DFT results

[HSE06 ΔSCF on r2SCAN+rVV10 geometries] hydroxylated monoclinic ZrO2(-111), with 4.5 bridging OH per nm², surface Zr atom (bonded to 6 O, and to O of the adsorbate; 1.6 Å below the adsorbate-free surface's top heavy atom) beside intact adsorbed CF3COOH, coverage 0.75 per nm² (remark: its lab check passed, but had no case like this; at best metastable, as a reacted form is lower; a bond of the surface opens; less sure for a transition metal in a compound): core-level Zr 3d5/2 binding-energy shift (relative to the substrate's own line) = 0.24 eV